Computed values

Q: What does DFT-r2SCAN give for FeGe2N4 [I-42d]?
A: The total magnetic moment per atom is 0.6 Bohr magnetons per atom.

Task: estimate the DFT-r2SCAN result for Co₂CsF₇ [Pbam, #55].
Answer: formation energy with respect to competing phases 42 meV atom⁻¹